Relaxed structures from a DFT study of the step RuCp2 → Ru(C5H5)* + C5H5* on Ir(111), with a quarter layer of O in fcc hollows (2×2)

They can include metastable forms, forms that only their symmetry keeps from distorting, and reference structures, such as a clean host or a free molecule. Many lattices were held, and may come from another functional. Learned potentials proposed many of the starting structures, and made any amorphous part.

A slab (10 C, 10 H, 64 Ir, 4 O and 1 Ru atoms), relaxed in r2SCAN+rVV10 with the first 32 atoms held:
89
Lattice="10.8437 0 0 -5.4218 9.3909 0 0 0 21" pbc="T T F"
Ir 0 1.565 4.75
Ir 2.711 1.565 4.75
Ir 5.422 1.565 4.75
Ir 8.133 1.565 4.75
Ir -1.356 3.913 4.75
Ir 1.356 3.913 4.75
Ir 4.066 3.913 4.75
Ir 6.777 3.913 4.75
Ir -2.711 6.261 4.75
Ir 0 6.261 4.75
Ir 2.711 6.261 4.75
Ir 5.422 6.261 4.75
Ir -4.066 8.608 4.75
Ir -1.356 8.608 4.75
Ir 1.356 8.608 4.75
Ir 4.066 8.608 4.75
Ir 1.356 0.783 6.964
Ir 4.066 0.783 6.964
Ir 6.777 0.783 6.964
Ir 9.488 0.783 6.964
Ir 0 3.13 6.964
Ir 2.711 3.13 6.964
Ir 5.422 3.13 6.964
Ir 8.133 3.13 6.964
Ir -1.356 5.478 6.964
Ir 1.356 5.478 6.964
Ir 4.066 5.478 6.964
Ir 6.777 5.478 6.964
Ir -2.711 7.826 6.964
Ir 0 7.826 6.964
Ir 2.711 7.826 6.964
Ir 5.422 7.826 6.964
Ir -0.001 0.004 9.135
Ir 2.717 0.004 9.144
Ir -2.702 4.691 9.146
Ir 6.768 7.048 9.123
Ir 1.364 2.341 9.179
Ir 6.782 2.346 9.171
Ir -1.349 2.376 9.187
Ir 4.076 2.36 9.159
Ir 0.021 4.68 9.154
Ir 2.721 4.694 9.169
Ir 5.408 4.689 9.155
Ir -1.354 7.04 9.185
Ir 1.353 7.024 9.214
Ir 4.061 7.039 9.187
Ir 0.004 9.381 9.164
Ir 2.704 9.38 9.151
Ir 5.43 6.299 11.332
Ir -4.084 8.627 11.33
Ir 1.372 8.6 11.345
Ir 2.693 1.544 11.351
Ir 0.024 1.574 11.398
Ir 5.49 1.591 11.399
Ir 8.109 1.605 11.412
Ir -1.318 3.942 11.407
Ir 1.395 3.886 11.358
Ir 6.789 3.863 11.394
Ir -2.745 6.306 11.362
Ir 0.002 6.256 11.411
Ir 4.08 8.606 11.377
Ir 4.075 3.915 11.504
Ir 2.732 6.294 11.547
Ir -1.37 8.573 11.465
O 4.109 0.832 12.676
O 9.486 0.792 12.7
O 6.776 5.439 12.676
O -0.72 5.167 13.023
C 1.857 4.154 13.442
C 3.224 3.583 13.539
Ru -1.457 6.935 13.535
C 4.183 4.629 13.586
C 2.059 5.625 13.555
C 3.453 5.919 13.6
H 3.418 2.572 13.876
H 1.287 6.285 13.927
H 1.05 3.698 14.012
H 5.193 4.527 13.96
H 3.876 6.825 14.02
H -2.951 9.328 14.296
C -2.426 8.5 14.751
H 6.824 6.938 14.913
H -0.316 9.245 14.87
C -1.025 8.447 15.038
C -2.995 7.237 15.081
C -1.957 6.416 15.611
C -0.738 7.16 15.604
H -2.065 5.379 15.898
H 0.222 6.817 15.961

A slab (10 C, 10 H, 64 Ir, 4 O and 1 Ru atoms), relaxed in rev-vdW-DF2 with the first 32 atoms held:
89
Lattice="10.8437 0 0 -5.4218 9.3909 0 0 0 21" pbc="T T F"
Ir 0 1.565 4.75
Ir 2.711 1.565 4.75
Ir 5.422 1.565 4.75
Ir 8.133 1.565 4.75
Ir -1.356 3.913 4.75
Ir 1.356 3.913 4.75
Ir 4.066 3.913 4.75
Ir 6.777 3.913 4.75
Ir -2.711 6.261 4.75
Ir 0 6.261 4.75
Ir 2.711 6.261 4.75
Ir 5.422 6.261 4.75
Ir -4.066 8.608 4.75
Ir -1.356 8.608 4.75
Ir 1.356 8.608 4.75
Ir 4.066 8.608 4.75
Ir 1.356 0.783 6.964
Ir 4.066 0.783 6.964
Ir 6.777 0.783 6.964
Ir 9.488 0.783 6.964
Ir 0 3.13 6.964
Ir 2.711 3.13 6.964
Ir 5.422 3.13 6.964
Ir 8.133 3.13 6.964
Ir -1.356 5.478 6.964
Ir 1.356 5.478 6.964
Ir 4.066 5.478 6.964
Ir 6.777 5.478 6.964
Ir -2.711 7.826 6.964
Ir 0 7.826 6.964
Ir 2.711 7.826 6.964
Ir 5.422 7.826 6.964
Ir 6.768 7.048 9.139
Ir -0.003 0.005 9.152
Ir 2.717 0.003 9.161
Ir 1.363 2.341 9.198
Ir 6.782 2.345 9.191
Ir -1.35 2.374 9.201
Ir 4.075 2.36 9.174
Ir -2.703 4.693 9.162
Ir 0.019 4.682 9.17
Ir 2.719 4.695 9.186
Ir 5.408 4.689 9.169
Ir -1.355 7.041 9.203
Ir 1.352 7.023 9.23
Ir 4.06 7.04 9.207
Ir 0.003 9.382 9.179
Ir 2.704 9.383 9.166
Ir 2.697 1.545 11.371
Ir 0.02 1.574 11.423
Ir 5.481 1.588 11.418
Ir 8.114 1.6 11.436
Ir -1.325 3.94 11.43
Ir 1.391 3.889 11.384
Ir 6.786 3.867 11.413
Ir -2.745 6.305 11.388
Ir 0.004 6.258 11.442
Ir 5.43 6.294 11.354
Ir -4.084 8.627 11.357
Ir 1.37 8.602 11.373
Ir 4.077 8.61 11.399
Ir 4.074 3.915 11.531
Ir -1.369 8.581 11.488
Ir 2.729 6.294 11.576
O 4.11 0.835 12.728
O 6.778 5.436 12.723
O 9.488 0.792 12.753
O -0.722 5.161 13.066
C 1.853 4.158 13.477
C 3.222 3.581 13.572
C 4.188 4.63 13.618
C 2.059 5.634 13.589
C 3.461 5.926 13.632
Ru -1.465 6.934 13.568
H 3.415 2.565 13.921
H 5.203 4.524 14.005
H 1.286 6.299 13.974
H 1.039 3.699 14.052
H 3.888 6.836 14.06
H -2.975 9.337 14.335
C -2.445 8.501 14.789
H 6.794 6.932 14.946
H -0.326 9.257 14.924
C -3.017 7.232 15.115
C -1.04 8.45 15.085
C -1.975 6.409 15.649
C -0.754 7.158 15.651
H -2.084 5.364 15.94
H 0.213 6.814 16.016

A slab (10 C, 10 H, 64 Ir, 4 O and 1 Ru atoms), relaxed in PBEsol with the first 32 atoms held:
89
Lattice="10.8437 0 0 -5.4218 9.3909 0 0 0 21" pbc="T T F"
Ir 0 1.565 4.75
Ir 2.711 1.565 4.75
Ir 5.422 1.565 4.75
Ir 8.133 1.565 4.75
Ir -1.356 3.913 4.75
Ir 1.356 3.913 4.75
Ir 4.066 3.913 4.75
Ir 6.777 3.913 4.75
Ir -2.711 6.261 4.75
Ir 0 6.261 4.75
Ir 2.711 6.261 4.75
Ir 5.422 6.261 4.75
Ir -4.066 8.608 4.75
Ir -1.356 8.608 4.75
Ir 1.356 8.608 4.75
Ir 4.066 8.608 4.75
Ir 1.356 0.783 6.964
Ir 4.066 0.783 6.964
Ir 6.777 0.783 6.964
Ir 9.488 0.783 6.964
Ir 0 3.13 6.964
Ir 2.711 3.13 6.964
Ir 5.422 3.13 6.964
Ir 8.133 3.13 6.964
Ir -1.356 5.478 6.964
Ir 1.356 5.478 6.964
Ir 4.066 5.478 6.964
Ir 6.777 5.478 6.964
Ir -2.711 7.826 6.964
Ir 0 7.826 6.964
Ir 2.711 7.826 6.964
Ir 5.422 7.826 6.964
Ir -0.003 0.005 9.124
Ir 2.717 0.003 9.135
Ir 4.075 2.362 9.146
Ir -2.702 4.693 9.136
Ir 0.019 4.681 9.142
Ir 5.408 4.689 9.14
Ir 6.767 7.048 9.114
Ir 2.703 9.382 9.138
Ir 1.364 2.339 9.168
Ir 6.782 2.345 9.158
Ir -1.349 2.377 9.169
Ir 2.721 4.696 9.158
Ir -1.355 7.04 9.174
Ir 1.351 7.022 9.198
Ir 4.061 7.04 9.174
Ir 0.002 9.381 9.151
Ir 2.698 1.54 11.324
Ir 1.391 3.883 11.329
Ir -2.749 6.305 11.342
Ir 5.433 6.294 11.307
Ir -4.086 8.627 11.304
Ir 1.37 8.602 11.318
Ir 4.076 8.612 11.343
Ir 0.016 1.571 11.363
Ir 5.482 1.587 11.362
Ir 8.114 1.6 11.377
Ir -1.322 3.943 11.375
Ir 6.787 3.865 11.36
Ir 0.002 6.258 11.388
Ir -1.37 8.581 11.435
Ir 4.072 3.914 11.466
Ir 2.728 6.292 11.503
O 6.774 5.431 12.649
O 4.113 0.833 12.653
O 9.486 0.792 12.672
O -0.713 5.164 12.988
C 1.86 4.152 13.394
C 3.23 3.584 13.48
C 4.189 4.64 13.523
C 2.055 5.626 13.493
C 3.454 5.929 13.535
Ru -1.448 6.926 13.501
H 3.43 2.568 13.834
H 5.207 4.544 13.909
H 1.271 6.285 13.879
H 1.051 3.695 13.978
H 3.874 6.84 13.972
H -2.944 9.316 14.252
C -2.411 8.481 14.709
H -0.293 9.24 14.817
H 6.833 6.908 14.878
C -2.976 7.212 15.04
C -1.004 8.431 14.988
C -1.929 6.393 15.563
C -0.711 7.142 15.552
H -2.035 5.347 15.856
H 0.261 6.8 15.911
